Calculated properties

[r²SCAN] Ni3Si (space group Pm-3m), Zn interstitial defect (remark: not checked against measurements; it pushes an atom of Ni off its site): solution energy (against bulk Zn) = 3.93 eV
[a mean-field microkinetic model on r²SCAN+rVV10//rev-vdW-DF2 (worse than guessing on published processes)] thermal (non-plasma) ALD of MoSi2 on the Mo/Si-terminated tetragonal MoSi2(110) surface, MoF5 first, then SiH4, then H2, doses: 10 Pa for 2 s then 100 Pa for 10 s then 100 Pa for 10 s, with 5 s purges (remark: this model missed its lab check; growth from the precursor alone may be false; some by-products' volatility is assumed; no growth of MoSi2; that may be false, as this functional puts deposition too far uphill): net Mo growth per cycle (100 °C) = 0.00 atoms/nm², net Si growth per cycle (100 °C) = 0.00 atoms/nm²
[ωB97M-V/SMD//B3LYP-D4] aqueous reaction of HF with SiF3–NHSiH3 (a molecular model of silicon nitride) to cleave the Si–N linkage, 1 extra explicit H2O, 1 M etchant, associative mechanism (remark: this method missed its lab check): Gibbs energy of the third intermediate relative to the separated reactants (adduct, 25 °C) = -44.6 kJ/mol, Gibbs energy of the product complex relative to the separated reactants (25 °C) = -63.0 kJ/mol
[r²SCAN-D4/SMD//B3LYP-D4] the aqueous reaction H2O2 + Al(OH)2(PH2)(H2O) → H2O + Al(OH)2(OPH2)(H2O), undissociated molecules at 1 mol/L in pure water, no explicit solvent (remark: checked against only a few measurements): Gibbs energy of reaction at 25 °C = -402.6 kJ/mol